compound & symmetry & case & method & remark & result \\
\hline
wurtzite zinc oxide & P6$_{3}$mc & Ca replacing Zn (Ca$_{\mathrm{Zn}}$), defect conc. 1E20/cm³, charge 0 & r2SCAN + T-matrix and Boltzmann transport & this method missed its lab check; the longest shear waves are probably too slow & mean defect-induced phonon scattering rate at 0.5 THz 0.10 ns⁻¹; mean defect-induced phonon scattering rate at 1 THz 1.1 ns⁻¹ \\
monoclinic ZrO2 & P21/c & H on O's site, threefold O site, charge +1, no free-carrier scattering, 1e20 defects/cm³ & HSE06 (partly with r2SCAN force constants) + T-matrix and Boltzmann transport & the same calculation in r2SCAN missed its lab check on dopants that give free carriers; the defect's scattering is probably a little low; the host's anharmonic force constants fit less well than usual & mean defect-induced phonon scattering rate at 1.5 THz 0.46 ns⁻¹; mean defect-induced phonon scattering rate at 2 THz 1.5 ns⁻¹; mean defect-induced phonon scattering rate at 3 THz 9.6 ns⁻¹; mean defect-induced phonon scattering rate at 4 THz 27 ns⁻¹; mean defect-induced phonon scattering rate at 6 THz 42 ns⁻¹; mean defect-induced phonon scattering rate at 8 THz 62 ns⁻¹ \\
wurtzite aluminum nitride & P6$_{3}$mc & In replacing Al (In$_{\mathrm{Al}}$), defect conc. 1E20/cm³, charge 0 & PBEsol (partly with r2SCAN force constants) + T-matrix and Boltzmann transport & the same calculation in r2SCAN missed its lab check & mean defect-induced phonon scattering rate at 2 THz 3.1 ns⁻¹; mean defect-induced phonon scattering rate at 3 THz 61 ns⁻¹; mean defect-induced phonon scattering rate at 4 THz 450 ns⁻¹; mean defect-induced phonon scattering rate at 6 THz 70 ns⁻¹; mean defect-induced phonon scattering rate at 8 THz 76 ns⁻¹; mean defect-induced phonon scattering rate at 12 THz 67 ns⁻¹ \\
4H-SiC & P63mc & I on C's site, 4H polytype, hexagonal (h) C site, charge +3, no free-carrier scattering, 1e20 defects/cm³ & HSE06 (partly with r2SCAN force constants) + T-matrix and Boltzmann transport & the same calculation in r2SCAN missed its lab check on dopants that give free carriers; the defect's scattering is probably a little low; from a small supercell, whose images affect the defect strongly & mean defect-induced phonon scattering rate at 2 THz 2.2 ns⁻¹; mean defect-induced phonon scattering rate at 3 THz 33 ns⁻¹; mean defect-induced phonon scattering rate at 4 THz 770 ns⁻¹; mean defect-induced phonon scattering rate at 6 THz 77 ns⁻¹; mean defect-induced phonon scattering rate at 8 THz 130 ns⁻¹; mean defect-induced phonon scattering rate at 12 THz 140 ns⁻¹ \\
hexagonal gallium nitride & - & Au replacing Ga (Au$_{\mathrm{Ga}}$), q = +1, S = 3/2, without phonon–carrier scattering, n$_{def}$ = 1×10²⁰ cm⁻³ & HSE06 (partly with r2SCAN force constants) + T-matrix and Boltzmann transport & the same calculation in r2SCAN missed its lab check on dopants that give free carriers; the defect's scattering is probably a little low; leaves out scattering by the defect's spin or reorientation; from a small supercell, whose images affect the defect strongly & mean defect-induced phonon scattering rate at 1 THz 0.28 ns⁻¹; mean defect-induced phonon scattering rate at 1.5 THz 3.0 ns⁻¹; mean defect-induced phonon scattering rate at 2 THz 51 ns⁻¹; mean defect-induced phonon scattering rate at 3 THz 69 ns⁻¹; mean defect-induced phonon scattering rate at 4 THz 36 ns⁻¹; mean defect-induced phonon scattering rate at 6 THz 57 ns⁻¹ \\
cubic carbon & Fd$\bar{3}$m & substitutional Cl atom (Cl$_{\mathrm{C}}$), defects of charge +1 at 1 × 10²⁰ cm⁻³, no scattering by free electrons or holes & HSE06 (partly with r2SCAN force constants) + T-matrix and Boltzmann transport & the same calculation in r2SCAN missed its lab check on dopants that give free carriers; from a small supercell, whose images affect the defect strongly & mean defect-induced phonon scattering rate at 4 THz 1.7 ns⁻¹; mean defect-induced phonon scattering rate at 6 THz 12 ns⁻¹; mean defect-induced phonon scattering rate at 8 THz 68 ns⁻¹; mean defect-induced phonon scattering rate at 12 THz 410 ns⁻¹; mean defect-induced phonon scattering rate at 16 THz 240 ns⁻¹; mean defect-induced phonon scattering rate at 24 THz 160 ns⁻¹ \\
cubic boron arsenide & - & P replacing B (P$_{\mathrm{B}}$), defect conc. 1E20/cm³, charge 0 & HSE06 (partly with r2SCAN force constants) + T-matrix and Boltzmann transport & the same calculation in r2SCAN missed its lab check; rough, as its electronic state depends on the k-points; the force constants are rough & mean defect-induced phonon scattering rate at 1.5 THz 12 ns⁻¹; mean defect-induced phonon scattering rate at 2 THz 280 ns⁻¹; mean defect-induced phonon scattering rate at 3 THz 150 ns⁻¹; mean defect-induced phonon scattering rate at 4 THz 76 ns⁻¹; mean defect-induced phonon scattering rate at 6 THz 69 ns⁻¹; mean defect-induced phonon scattering rate at 8 THz 67 ns⁻¹ \\
cubic indium phosphide & F$\bar{4}$3m & Ta replacing In (Ta$_{\mathrm{In}}$), defects of charge +2 at 1 × 10²⁰ cm⁻³, no scattering by free electrons or holes & PBEsol (partly with r2SCAN force constants) + T-matrix and Boltzmann transport & the same calculation in r2SCAN missed its lab check on dopants that give free carriers; the defect's scattering is probably a little low; from a small supercell, whose images affect the defect strongly & mean defect-induced phonon scattering rate at 0.5 THz 0.10 ns⁻¹; mean defect-induced phonon scattering rate at 1 THz 3.4 ns⁻¹; mean defect-induced phonon scattering rate at 1.5 THz 46 ns⁻¹; mean defect-induced phonon scattering rate at 2 THz 65 ns⁻¹; mean defect-induced phonon scattering rate at 3 THz 33 ns⁻¹ \\